## interstitial hydrogen in amorphous indium gallium zinc oxide (In:Ga:Zn = 1:1:4), sample-averaged, EF = CBM, ½H2 reference
HSE06 results
remark: a learned potential made the glass; the activation energy is too high, to judge by measurements
E_f + Em (lowest formation energy, long-range migration barrier), q = +1: 0.30 eV

## NCO neutral loss (HfCl3(NCO)⁻ → HfCl3⁻, gas phase)
ωB97M-V//ωB97X-D3(BJ) results
remark: not checked against measurements
E_diss at 0 K: 5.28 eV

## slab model of the orthorhombic Pca21 HfO2 (111) surface (free-standing, 5 cation layers), polar axis ∥ c, biaxial strain ε = -1.5%, 1 × (OH⁻ on the +P face, H⁺ on the −P face) added per 44 Å² surface cell
r2SCAN+rVV10 results
remark: not checked against measurements
mean QTAIM charge of the cations in cation plane 1 from the surface at the positive end of the polarization: 2.64 e
mean QTAIM charge of the cations in cation plane 2 from the surface at the positive end of the polarization: 2.66 e
mean QTAIM charge of the cations in cation plane 3 from the surface at the positive end of the polarization: 2.66 e
mean QTAIM charge of the cations in cation plane 4 from the surface at the positive end of the polarization: 2.66 e
mean QTAIM charge of the cations in cation plane 5 from the surface at the positive end of the polarization: 2.63 e

## the gas-phase reaction SiCl3(CH2CH2CH3) + Si(OCH3)(OSiH3)3 → Si(OSiH3)3(OSiCl2(CH2CH2CH3)) + CH3Cl, second reactant: a molecular model of a methoxy group; surface modeled: silica
ωB97X-D3(BJ) results
entropy of activation at 298 K and 1 bar (singlet pathway, from separated reactants): -236.8 J/(mol K)
vibrational zero-point component of Δ‡H on the singlet PES referenced to the separated reactants: 0.0 kJ mol⁻¹

## BiI3-type vanadium tribromide
rev-vdW-DF2 results
remark: open d shells are described poorly without a U
maximum phonon frequency without LO-TO splitting: 260 1/cm
zero-point vibrational energy (ZPVE): 0.024 eV per atom
vibrational contribution to the molar entropy at 298 K, per mole of formula units: 163.6 J/(mol K)

## β-Si3N4 (10-10) facet taken from the bare state to a loading of 0.8 adsorbed HCl per nm², in-plane supercell area: 1.32 nm2
r2SCAN+rVV10 results
remark: a rebuilt layer, which a real surface needn't reach
total number of ruptured back bonds in the cell: 1

## H2SO4-facilitated water attack on cluster-modeled SiO2 (SiF3-OSi(OH)3) with Si-O bond rupture in an aqueous medium, 1 M pre-complexed etchant, +3 explicit H2O, associative route
ωB97M-V/SMD//B3LYP-D4 results
remark: this method missed its lab check
free energy of the pre-reaction complex with respect to the isolated reactants at 25 °C: 14.4 kJ mol⁻¹
free-energy difference at 25 °C (first intermediate, an adduct, minus separated reactants): 24.3 kJ mol⁻¹
TS2 free energy vs. free reactants (2 H transfers, 25 °C): 46.3 kJ mol⁻¹
Gibbs free energy of the second intermediate (adduct) relative to the separated reactants at 25 °C: 32.3 kJ mol⁻¹
ΔG(separated reactants → H-transfer TS3) at 25 °C: 42.7 kJ mol⁻¹
G(INT3, adduct) − G(separated reactants) at 25 °C: 36.2 kJ mol⁻¹

## Mo(110) with an adlayer of H atoms, periodic surface cell of 1.12 square nanometres
rev-vdW-DF2 results
work function at a coverage of 15.2 per nm²: 4.88 eV
mean Bader partial charge summed over each adsorbate, at 15.2 adsorbates per square nanometer: -0.41 e
work function at a coverage of 16.9 per nm²: 5.00 eV
mean Bader partial charge summed over each adsorbate, at 16.9 adsorbates per square nanometer: -0.39 e

## N,N'-dimethylacetamidinate (Me-amd) dissociation Al(Me-amd)Cl2* → AlCl2* + Me-amd* on Al/Rh-terminated RhAl(110), Me-amd: N,N'-dimethylacetamidinate
rev-vdW-DF2 results
Al-N bond length in the transition state (breaking bond): 2.88 Å
imaginary frequency of the transition state (magnitude, rigid slab): 75 1/cm
Bader charge on the adsorbate in the transition state (net): -0.20 e
zero-point energy contribution to the forward activation barrier: -0.02 eV

## solid Zr(C8H11)2Cl2 (C8H11 has SMILES Cc1c[c-](C)cc1C), molecular crystal, space group C2/c, 2 formula units per primitive cell
PBE0-D4//rev-vdW-DF2 results
remark: the same calculation in rev-vdW-DF2 missed its lab check on differences between like compounds
vibrationless sublimation energy Δ_subE at 0 K: 115.9 kJ mol⁻¹
enthalpy of sublimation at 298 K, estimated as the static sublimation energy minus 2RT: 111.0 kJ mol⁻¹
D4 dispersion contribution to the static sublimation energy: 118.2 kJ mol⁻¹

## O-deficient, La-doped monoclinic ZrO2 (P21/c), 6.25% of cation sites holding La and 1.56% of O sites empty for charge neutrality, Zr30La2O63 SQS supercell, one configuration, matched to the polar phase's (111) plane at +3% biaxial strain, own lowest-energy orientation
PBEsol results
remark: not checked against measurements
min(apc, bpc, cpc): 5.024 Å
second-longest pseudocubic lattice parameter: 5.184 Å
longest pseudocubic lattice parameter: 5.374 Å

## TMA precursor adsorbed on bare Ru(10-10), coverage 1.09 per nm², reacted: split into AlCH3 (on Ru) and 2 × CH3 (on Ru), 2 Al-C bonds opened
r2SCAN+rVV10 results
remark: this method missed its lab check; counts from the monomer, though the vapour can be largely dimers; other products may be lower
energy of reactive adsorption from the gas phase, negative for exothermic adsorption: -3.94 eV

## water attack on Si(OH)F2-OH with Si–O bond rupture under aqueous conditions, 3 additional explicit water molecules, pure water, associative mechanism
r2SCAN-D4/SMD//B3LYP-D4 results
remark: this method missed its lab check; a lower path may exist
ΔG‡ at 25 °C (maximum rise in G from the reactants or any prior minimum): 59.6 kJ mol⁻¹
log10(k_Eyring/s⁻¹) per bond at 25 °C in pure water: 2.3

## interstitial oxygen within the layer of free-standing single-layer 2H-WSe2
r2SCAN+rVV10 + SOC results
remark: such values missed their lab check
E(−/0) - E_VBM: 1.74 eV
E_CBM - E(−/0): -0.33 eV
vacuum-aligned ε(0/-1): -3.34 eV

## rutile tin(IV) oxide (P42/mnm), Fe_Sn defect, charge 0, spin 2, about D2h symmetry, nucleus: Sn with 6 O at 2.04 to 2.08 Å, 3.7 Å from the atom with the most spin, mean of 4 alike
PBEsol on HSE06 geometries results
net unpaired spin inside the atomic Voronoi polyhedron: 0.005 electrons

## t-HfO2 (space group P42/nmc) co-doped with 6.25% La and 3.12% Si on cation sites plus 1.56% compensating V_O per O site, no applied stress, one SQS realization with cell contents Hf29La2SiO63
PBEsol results
remark: not checked against measurements; the tetragonal cell is distorted, and is tetragonal only on average
min(apc, bpc, cpc): 5.080 Å
second-longest pseudocubic lattice parameter: 5.106 Å
longest pseudocubic lattice parameter: 5.168 Å

## a-Si2N2O with mixed termination (1.7 NH2 + 3.4 OH + 3.4 NH per nm²), methylsilane adsorbed, 1.18 nm² periodic slab model
r2SCAN+rVV10 results
remark: one patch of a glass that a learned potential made; the slab has a lower form
smallest adsorbate–substrate H–H separation: 2.03 Å
sum of the Bader net atomic charges over the adsorbed molecule: 0.01 e

## gaseous PtI2⁺, doublet, cation of: platinum diiodide
ωB97X-D3(BJ) results
remark: the ion may have a lower form
ω_1 (harmonic, 3 modes in ascending order): 60 1/cm
ω_2 (harmonic, 3 modes in ascending order): 230 1/cm
ω_3 (harmonic, 3 modes in ascending order): 266 1/cm

## Ag (metallic silver) (Fm-3m), freestanding 3.05-nm-thick (110)-oriented thin film, conduction along [001] at 300 K, 21 atomic planes thick
r²SCAN results
remark: not checked against measurements
ballistic conductance per unit width: 30.0 G₀/nm
specific ballistic conductance Gb/A: 0.763 ×10¹⁵ S/m²
ballistic conductance per unit area relative to bulk: 0.891
conductivity relative to bulk at the same constant relaxation time: 0.773

## freestanding Hf0.5Zr0.5O2 membrane with (110) faces and 5 cation layers, derived from the tetragonal P42/nmc polymorph, indices based on a 3.6 × 3.6 × 5.2 Å unit cell, layered Hf/Zr ordering, bare surfaces
PBEsol on r2SCAN+rVV10 geometries results
remark: not checked against measurements; the film left that phase as it relaxed, and what it became depends on the search
surface excess energy per unit area relative to the parent crystal, averaged over both sides: 1.278 J/m^2
energy difference E − Em (m: bulk monoclinic P21/c phase): 525.1 meV per cation
absolute difference in E_vac between the top and bottom surfaces: 0.08 eV

## the aqueous cleavage of the Si-Si bond of Si(SiH3)F2-SiH3 (a cluster model of silicon) by F⁻, 3 further explicit waters, etchant at 1 mol/L, associative path
r2SCAN-D4/SMD//B3LYP-D4 results
remark: this method missed its lab check; no saddle was found, so a constrained structure stands in for it
Gibbs energy change from the separated reactants to transition state 2 (Si–Si bond scission) at 25 °C: 47.1 kJ mol⁻¹

## gas-phase reaction CoCp(CO) + Si(OH)(OSiH3)3 → CoH(OSi(OSiH3)3)Cp(CO), second reactant: a molecular model of a lone silanol; surface modeled: silica
transition-state theory with Eckart tunneling on PW6B95-D3(BJ)//ωB97X-D3(BJ) results
remark: not checked against measurements; needs a change of spin, so may be far slower
log10 of the high-pressure-limit rate constant (cm³ molecule⁻¹ s⁻¹) for the singlet pathway at 100 °C: -29.9
log10 of the high-pressure-limit rate constant (cm³ molecule⁻¹ s⁻¹) for the singlet pathway at 200 °C: -27.5
log10 of the high-pressure-limit rate constant (cm³ molecule⁻¹ s⁻¹) for the singlet pathway at 300 °C: -25.9
log10 of the high-pressure-limit rate constant (cm³ molecule⁻¹ s⁻¹) for the singlet pathway at 400 °C: -24.7

## electron-impact cracking of TaFCl gas to TaCl⁺ + F + 2e⁻
PBE0-D3(BJ)//ωB97X-D3(BJ) results
remark: not checked against measurements; a ground state's spin is unsure
Eth (thermochemical, 0 K): 13.99 eV

## 5-coordinated surface site of GaF3 (01-12), reaction Ga* + 3 F* + SiCl4(g) → Ga vacancy + GaF2Cl(g) + SiFCl3(g) at a top Ga atom (originally bonded to 5 F), in-plane supercell area: 2.01 nm2
ωB97M-V//r2SCAN+rVV10 results
remark: r2SCAN+rVV10 missed its lab check on which materials etch
overall ΔE per removed atom: 3.60 eV

## 0.25 ML O(fcc)/Ir(111)-(2×2), N atom (bonded to 3 H, and to Ir of the surface) of intact adsorbed NH3, coverage = 0.98/nm2
r2SCAN+rVV10 results
interatomic distance between bonded N and H atoms: 1.02 Å
r(N_ads–Ir_surf): 2.13 Å
height above the topmost non-hydrogen atom of the adsorbate-free surface: 0.9 Å

## amorphous SiO2 film surface with an areal OH density of 4.1/nm², reaction O-H* + GeH4 → O-GeH3* + H2, supercell area 1.45 nm², p_gas = 10 Pa
transition-state theory on rev-vdW-DF2//r2SCAN+rVV10 results
remark: this method missed its lab check on sticking probabilities; one patch of a glass that a learned potential made; the slab has a lower form
common logarithm of the rate coefficient for the reverse process (per second) at 250 °C: -4.5
log10 of the reactive sticking coefficient at 250 °C: -16.0

## Pca2₁ ZrO2 with In on 3.12% and Ta on 3.12% of the cation sites, zero stress, one Zr30InTaO64 SQS supercell, coherent switching, oxygen moving across the cation planes, Pbcm pathway
r2SCAN+rVV10 results
remark: not checked against measurements
polarization reversal barrier: 129.9 meV per formula unit
reaction energy of polarization switching, E_final − E_initial, without dopant rearrangement: -0.3 meV per formula unit
spontaneous polarization Ps (half the switched charge along c): 66.8 μC/cm²

## amorphous In-Ga-Zn oxide (In:Ga:Zn = 1:3:6), In atom (bonded to 5 O; 2.72 Å from the defect) at interstitial H (charge -1; as a hydroxyl; nearest metals Ga at 2.4 Å, Zn at 2.6 Å, In at 2.7 Å, In at 2.7 Å and Zn at 3.0 Å)
LAK on r2SCAN geometries results
remark: such values missed their lab check, which had only other elements; a learned potential made the glass; metals trap two of the electrons, and in HSE06 such forms are almost never as stable as charge +1
indium-115 quadrupolar coupling C_Q: 239 MHz

## H3O⁺-assisted hydrolysis of Si(OH)F2–OSi(OH)3 (a cluster mimicking SiO2) at the Si–O bond in water, with 3 extra explicit water molecules and 1 M etchant, via an associative route other than the lowest route identified
r2SCAN-D4/SMD//B3LYP-D4 results
remark: this method missed its lab check; probably too high, as the hydronium must stay beside the bond
ΔG‡ at 25 °C (maximum rise in G from the reactants or any prior minimum): 73.2 kJ mol⁻¹

## the aqueous conversion of [Bi(SO4)(H2O)6]⁺ (capped trigonal prismatic, singlet, ligand bound by 1 sulfuryl O) to [Bi(SO4)(H2O)7]⁺ (dodecahedral, singlet, ligand bound by 1 sulfuryl O), balanced by liquid water; ligand, in any protonation state: sulfate
ωB97M-V/SMD//B3LYP-D4 with no outer waters results
remark: not checked against measurements
standard Gibbs energy change (ΔG°, 25 °C): 1.0 kJ mol⁻¹

## (-111)-oriented monoclinic ZrO2 after surface hydroxylation (4.5 × 10¹⁴ OH/cm² in bridging sites), surface Zr atom (bonded to 6 O; 1.4 Å below the adsorbate-free surface's top heavy atom) beside intact adsorbed acetic acid, coverage = 0.75/nm2
r2SCAN on r2SCAN+rVV10 geometries results
remark: at best metastable, as a reacted form is lower; a bond of the surface opens
ground-state partial charge on Zr from Bader analysis: 2.64 e
final-state partial charge on Zr from Bader analysis, including the charge of the core hole: 2.68 e

## BN (boron nitride) (P63mc), I3 (T2) fault on the (0001) plane
r²SCAN results
remark: not checked against measurements
fault energy per unit area: -253 mJ/m²
unrelaxed fault energy: -238 mJ/m²